DFT results

[r2SCAN] trigonal Mo1 N2 V1 in P-3m1: lattice constant a = 2.805 Å, lattice constant c = 5.468 Å, density = 7.795 g/cm³, mean distance to the nearest neighbour = 2.091 Å, shortest distance between two atoms = 2.061 Å
[PBE] MoAs, (001) film, about 10 Å thick, with Fe for the outermost Mo: work function = 3.98 eV